DFT results

We ran transition-state theory on r2SCAN+rVV10 on the reaction O-H* + Ru(EtCp)2 → O-Ru(EtCp)* + EtCpH (Ru(EtCp)2 = bis(ethylcyclopentadienyl)ruthenium) at a full inhibitor layer of bis(dimethylamino)dimethylsilane (bound by SiMe2(NMe2)2 + H* → SiC4H12N* + C2H7N; 0.7 per nm²) on SiOCH, modeled as methylated amorphous SiO₂ with 2.8 Si-CH₃ and 1.4 OH per nm² (1.45 nm² surface unit cell, gas-phase pressure of 10 Pa) (remark: not checked against measurements; an unconfirmed saddle; one patch of a glass that a learned potential made; the slab may have a lower form; with estimated vibrations) and found that its log10 of the net rate per site in s⁻¹ at 150 °C, for this reaction in the absence of competing ones is -23.9, its log10 of the net rate per site in s⁻¹ at 250 °C, for this reaction in the absence of competing ones is -18.6 and its log10 of the net rate per site in s⁻¹ at 350 °C, for this reaction in the absence of competing ones is -15.0.
When the reaction MoOCl4 → MoCl4* + O* on bare Mo(110) slab (1.12 nm² surface unit cell, gas-phase pressure of 10 Pa) is calculated with transition-state theory on optB88-vdW//r2SCAN+rVV10 (remark: r2SCAN+rVV10 missed its lab check on sticking probabilities; a higher saddle may lie on the way; a lower, reacted state exists; a structure isn't fully relaxed; an unconfirmed saddle; with estimated vibrations), the log10 of the net rate per site in s⁻¹ at 150 °C, for this reaction in the absence of competing ones is 4.2, the log10 of the net rate per site in s⁻¹ at 250 °C, for this reaction in the absence of competing ones is 4.2, the log10 of the net rate per site in s⁻¹ at 350 °C, for this reaction in the absence of competing ones is 4.1 and the log10 of the net rate per site in s⁻¹ at 450 °C, for this reaction in the absence of competing ones is 4.1.
We ran transition-state theory on optB88-vdW//r2SCAN+rVV10 on the reaction HfCp(NMe2)3 → Hf(C5H5)(NMe2)2* + NMe2* (HfCp(NMe2)3 = (cyclopentadienyl)tris(dimethylamido)hafnium) at a full inhibitor layer of butanal (bound by butanal → C4H7O* + ½ H2; 4.0 per nm²) on bare W(110) slab (1.48 nm² surface unit cell, gas-phase pressure of 10 Pa) (remark: not checked against measurements; from a constrained structure, not a true saddle; the final products' energy is unknown; the inhibitors move aside, over an unknown barrier; with estimated vibrations) and found that its log10 of the net rate per site in s⁻¹ at 150 °C, for this reaction in the absence of competing ones is -41.2, its log10 of the net rate per site in s⁻¹ at 250 °C, for this reaction in the absence of competing ones is -34.7 and its log10 of the net rate per site in s⁻¹ at 350 °C, for this reaction in the absence of competing ones is -30.3.
We ran transition-state theory on rev-vdW-DF2//r2SCAN+rVV10 on the reaction N-H* + HfCl4 → N-HfCl3* + HCl at a full inhibitor layer of 1,2-ethanedithiol (bound by ethanedithiol + NH2* → C2H5S2* + NH3; 3.4 per nm²) on amorphous Si₃N₄ surface with 4.3 NH₂ nm⁻² and 4.3 NH nm⁻² (1.16 nm² surface unit cell, gas-phase pressure of 10 Pa) (remark: not checked against measurements; from a constrained structure, not a true saddle; its edge-sharing tetrahedra may be unusually reactive; one patch of a glass that a learned potential made; the reference layer relaxed to a lower form; the slab has a lower form; with estimated vibrations) and found that its log10 of the net rate per site in s⁻¹ at 150 °C, for this reaction in the absence of competing ones is -11.8, its log10 of the net rate per site in s⁻¹ at 250 °C, for this reaction in the absence of competing ones is -9.8 and its log10 of the net rate per site in s⁻¹ at 350 °C, for this reaction in the absence of competing ones is -8.5.
When the reaction [C11H19O2]* + HfCp(NMe2)3 → NMe2* + [C11H19O2]Hf(C5H5)(NMe2)2* (HfCp(NMe2)3 = (cyclopentadienyl)tris(dimethylamido)hafnium) at a full inhibitor layer of 2,2,6,6-tetramethyl-3,5-heptanedione (enol) (bound by Hthd + OH* → C11H19O2* + H2O; 1.7 per nm²), less one molecule per cell, on amorphous HfO₂ with 6.7×10¹⁴ OH/cm² (1.19 nm² surface unit cell, gas-phase pressure of 10 Pa) is calculated with transition-state theory on ωB97M-V//r2SCAN+rVV10 (remark: not checked against measurements; a product has no bond to the surface, and might desorb; from a constrained structure, not a true saddle; one patch of a glass that a learned potential made; with estimated vibrations), the log10 of the net rate per site in s⁻¹ at 150 °C, for this reaction in the absence of competing ones is -21.2, the log10 of the net rate per site in s⁻¹ at 250 °C, for this reaction in the absence of competing ones is -17.9 and the log10 of the net rate per site in s⁻¹ at 350 °C, for this reaction in the absence of competing ones is -15.7.
When the reaction MoO2Br2 → MoO2Br* + Br* at a full inhibitor layer of butanethiol (bound by BuSH → C4H9S* + ½ H2; 5.6 per nm²) on pristine TiN(100) (1.78 nm² surface unit cell, gas-phase pressure of 10 Pa) is calculated with transition-state theory on optB88-vdW//r2SCAN+rVV10 (remark: not checked against measurements; from a constrained structure, not a true saddle; other bonds change too; the inhibitors move aside, over an unknown barrier; the product can fall back, so it assumes a further step that takes 1 s; the reference layer relaxed to a lower form; the top may be a constrained point on the way into the layer; with estimated vibrations), the log10 of the net rate per site in s⁻¹ at 250 °C, for this reaction in the absence of competing ones is -10.3, the log10 of the net rate per site in s⁻¹ at 400 °C, for this reaction in the absence of competing ones is -8.2 and the log10 of the net rate per site in s⁻¹ at 550 °C, for this reaction in the absence of competing ones is -8.4.
When the reaction Ru(EtCp)2 → Ru(EtCp)* + EtCp* (Ru(EtCp)2 = bis(ethylcyclopentadienyl)ruthenium) at a full inhibitor layer of butylphosphonic acid (bound by BuPO3H2 → PC4H10O3* + ½ H2; 5.4 per nm²), less one molecule per cell, on bare Cu(111) slab (1.48 nm² surface unit cell, gas-phase pressure of 10 Pa) is calculated with transition-state theory on r2SCAN+rVV10 (remark: not checked against measurements; a surface atom is drawn up, over an unknown barrier; from a constrained structure, not a true saddle; the final products' energy is unknown; the inhibitors move aside, over an unknown barrier; the reference layer relaxed to a lower form; with estimated vibrations), the log10 of the net rate per site in s⁻¹ at 150 °C, for this reaction in the absence of competing ones is -44.4, the log10 of the net rate per site in s⁻¹ at 250 °C, for this reaction in the absence of competing ones is -36.0 and the log10 of the net rate per site in s⁻¹ at 350 °C, for this reaction in the absence of competing ones is -30.3.
When the reaction O-H* + MoO2Cl2 → O-MoO2Cl* + HCl at a full inhibitor layer of benzenethiol (bound by PhSH + OH* → C6H5S* + H2O; 2.7 per nm²), less one molecule per cell, on amorphous Al₂O₃ with 7.2×10¹⁴ OH/cm² (1.11 nm² surface unit cell, gas-phase pressure of 10 Pa) is calculated with transition-state theory on r2SCAN+rVV10 (remark: not checked against measurements; one patch of a glass that a learned potential made; the slab has a lower form; with estimated vibrations), the log10 of the net rate per site in s⁻¹ at 250 °C, for this reaction in the absence of competing ones is -0.4, the log10 of the net rate per site in s⁻¹ at 400 °C, for this reaction in the absence of competing ones is -0.4 and the log10 of the net rate per site in s⁻¹ at 550 °C, for this reaction in the absence of competing ones is -0.3.
When the reaction triazole → C2H3N3* (with its ring open; triazole = 1,2,4-triazole) on bare Ru(0001) slab (1.01 nm² surface unit cell, gas-phase pressure of 10 Pa) is calculated with transition-state theory on optB88-vdW//r2SCAN+rVV10 (remark: r2SCAN+rVV10 missed its lab check on sticking probabilities; with estimated vibrations), the log10 of the net rate per site in s⁻¹ at 150 °C, for this reaction in the absence of competing ones is 4.5, the log10 of the net rate per site in s⁻¹ at 250 °C, for this reaction in the absence of competing ones is 4.4, the log10 of the net rate per site in s⁻¹ at 350 °C, for this reaction in the absence of competing ones is 4.4 and the log10 of the net rate per site in s⁻¹ at 450 °C, for this reaction in the absence of competing ones is 4.3.
When the reaction Ru(dmpd)2 → Ru(dmpd)* + dmpd* (with further changes of bonds; Ru(dmpd)2 = bis(2,4-dimethylpentadienyl)ruthenium) on bare TiSi₂ (C54) (001) (1.57 nm² surface unit cell, gas-phase pressure of 10 Pa) is calculated with transition-state theory on rev-vdW-DF2//r2SCAN+rVV10 (remark: this method missed its lab check on sticking probabilities; a higher saddle may lie on the way; crowded by its periodic images; includes a rearrangement of the surface; other bonds change too; the adsorbed molecule has a nearly broken bond; the product can fall back, so it assumes a further step that takes 1 s; the saddle may be that of another motion; the slab has a lower form; with estimated vibrations), the log10 of the net rate per site in s⁻¹ at 150 °C, for this reaction in the absence of competing ones is -8.2, the log10 of the net rate per site in s⁻¹ at 250 °C, for this reaction in the absence of competing ones is -4.4, the log10 of the net rate per site in s⁻¹ at 350 °C, for this reaction in the absence of competing ones is -2.2 and the log10 of the net rate per site in s⁻¹ at 450 °C, for this reaction in the absence of competing ones is -1.8.
We ran transition-state theory on r2SCAN+rVV10 on the reaction O-H* + Ru(dmbd)(CO)3 → O-Ru(CO)3(dmbd·H)* (Ru(dmbd)(CO)3 = tricarbonyl(2,3-dimethylbutadiene)ruthenium) on hydroxylated monoclinic ZrO2(-111), with 4.5 bridging OH per nm² (1.33 nm² cell, gas at 10 Pa) (remark: this method missed its lab check on sticking probabilities; a higher saddle may lie on the way; a lower path may exist; the product can fall back, so it assumes a further step that takes 1 s; with estimated vibrations) and found that its log10 of the net rate per site in s⁻¹ at 150 °C, for this reaction in the absence of competing ones is -11.0, its log10 of the net rate per site in s⁻¹ at 250 °C, for this reaction in the absence of competing ones is -11.8, its log10 of the net rate per site in s⁻¹ at 350 °C, for this reaction in the absence of competing ones is -12.5 and its log10 of the net rate per site in s⁻¹ at 450 °C, for this reaction in the absence of competing ones is -13.0.